We ran HSE06 hybrid DFT on CoIr<sub>5</sub>Cu<sub>2</sub>Al<sub>6</sub> [Pm, no. 6] (remark: doubtful: it includes the strain energy of another functional's geometry) and found that its mixing enthalpy with respect to R3m Co<sub>3</sub>CuAl<sub>3</sub> and R3m Ir<sub>3</sub>CuAl<sub>3</sub> is -14.61 meV/atom.